1. wet-etch step in which H3PO4 in water breaks the Mo-O bond of the MoO3 cluster model MoO2(OH)-OMoO2OH, 1 M etchant, 2 more waters treated explicitly, bond from the metal to the incoming group forms first: ωB97M-V/C-PCM//B3LYP-D4 (remark: this method missed its lab check; the change with temperature is unreliable; a lower path may exist; the metal has fewer neighbors than in many solids, so may react far more easily than its film; the metal may hold too few waters; ωB97M-V's barriers on metals are below measured ones; forms with a further bridge, which can be much lower, were left out) log10 k (Eyring, per bond, k in s⁻¹, 80 °C, 1 M etchant) 4.7, log10 k (Eyring, per bond, k in s⁻¹, 160 °C, 1 M etchant) 6.4
2. 3-layer stack of α-In2Se3 (fourfold side down) in AbBcA CaAbC BcCaB stacking, atomic planes listed from the bottom, A/B/C for anions and a/b/c for cations: rev-vdW-DF2 (remark: not checked against measurements; rough, as the gap is nearly or fully closed; sensitive to the choice of valence shells) Δz between the facing atomic planes of layers 1 and 2 (bottom layer = 1) 3.037 angstrom, Δz between the facing atomic planes of layers 2 and 3 (bottom layer = 1) 3.036 angstrom
3. gaseous ReH3, name: rhenium trihydride: G0W0@ωB97X-D3(BJ)//ωB97X-D3(BJ) (remark: not checked against measurements; a ground state's spin is unsure) vertical ionization energy from occupied level 1 (counted from the HOMO, degenerate levels as one) 8.9 eV, vertical ionization energy from occupied level 2 (counted from the HOMO, degenerate levels as one) 10.5 eV, vertical ionization energy from occupied level 3 (counted from the HOMO, degenerate levels as one) 10.6 eV, vertical ionization energy from occupied level 4 (counted from the HOMO, degenerate levels as one) 10.7 eV, vertical ionization energy from occupied level 5 (counted from the HOMO, degenerate levels as one) 10.8 eV, vertical ionization energy from occupied level 6 (counted from the HOMO, degenerate levels as one) 11.6 eV
4. zincblende Si0.5Ge0.5, oxygen interstitial complexed with an antimony-on-silicon substitution, an ordered alloy, charge -1, Cs symmetry, local vibrational mode: the 3rd highest of 8, mostly of atoms other than the defect's O: RPBE at r2SCAN's lattice harmonic vibrational frequency (64-site supercell, single k-point) 441 cm⁻¹